amorphous 2:1:2 indium-gallium-zinc oxide, In atom (bonded to 5 O; 2.87 Å from the defect) at interstitial H (charge +1; as a hydroxyl; nearest metals In at 2.6 Å, Zn at 2.7 Å, In at 2.7 Å, In at 2.7 Å and In at 2.8 Å) | LAK on r2SCAN geometries (remark: such values missed their lab check, which had only other elements; a learned potential made the glass) | indium-115 quadrupolar coupling C_Q: 274 MHz
the gas-phase dissociation NiH(dmap) → Ni(dmap) + H, dmap: 1-dimethylamino-2-propoxo | r2SCAN-D4//ωB97X-D3(BJ) (remark: not checked against measurements) | 0 K bond dissociation energy: 3.01 eV
polar orthorhombic (Pca21) HfO2 with Si on 3.12% of the cation sites and uncompensated vacancies on 3.12% of the O sites, stress-free, one quasi-random Hf31SiO62 cell | r2SCAN+rVV10 | cell volume divided by the number of cation sites: 32.69 Å³ | mean displacement of the anions along the polar axis from the cubic fluorite positions: 0.284 Å
gas-phase reaction e + Mo(C2H4)(CO)4 → CO⁺ + Mo(C2H4)(CO)3 + 2e | B2GP-PLYP-D3(BJ)//ωB97X-D3(BJ) (remark: not checked against measurements) | thermochemical threshold at 0 K: 15.71 eV
one In atom on free-standing monolayer h-BN with a divacancy, where it lands, in a periodic sheet of 70 atoms | r2SCAN+rVV10 | E_HOMO vs. vacuum level on the side with the atom: -4.80 eV | LUMO energy relative to the vacuum level on the atom's side: -3.48 eV
an isolated pair of neutral Cl and Br atoms, lowest electronic state found, relative to the separate atoms | scalar-relativistic ωB97M-V (remark: not checked against measurements) | pair potential V(r) at r = 0.2 Å: 11018.5 eV | pair potential V(r) at r = 0.25 Å: 6753.2 eV | pair potential V(r) at r = 0.3 Å: 4384.9 eV | pair potential V(r) at r = 0.35 Å: 3008.0 eV | pair potential V(r) at r = 0.4 Å: 2163.7 eV | pair potential V(r) at r = 0.45 Å: 1597.1 eV
(0001)-oriented β-Si3N4 with surface concentrations of 6.0 × 10¹⁴ NH2/cm² and 6.0 × 10¹⁴ NH/cm², C atom (in C6H23HfN6Ti; bonded to 3 H and N; one of 6 alike) of the adsorbed product of the step Hf-N-H* + Ti(NMe2)4 → Hf-N-Ti(NMe2)3* + HNMe2 (earlier: HfCl4 binds at N-H and loses Cl as HCl, then NH3 replaces the grafted group's Cl with NH2, releasing HCl (three times)), adsorbed at a surface density of 0.67 × 10¹⁴ per cm² | HSE06 ΔSCF on r2SCAN+rVV10 geometries (remark: its lab check passed, but had no case like this; the product may have lower forms) | carbon 1s ionisation energy referred to the adsorbate-free surface's vacuum level after calibration against a single measured line: 288.99 eV
Ge–Bi pair (neutral atoms, isolated), zero of energy at infinitely separated atoms, lowest electronic state obtained | scalar-relativistic PBE0 (remark: not checked against measurements; lacks spin-orbit coupling, which matters here) | pair potential V(r) at r = 1.1 Å: 141.4 eV | pair potential V(r) at r = 1.2 Å: 90.04 eV | pair potential V(r) at r = 1.3 Å: 57.88 eV | pair potential V(r) at r = 1.4 Å: 37.21 eV | pair potential V(r) at r = 1.5 Å: 23.63 eV | pair potential V(r) at r = 1.6 Å: 14.58 eV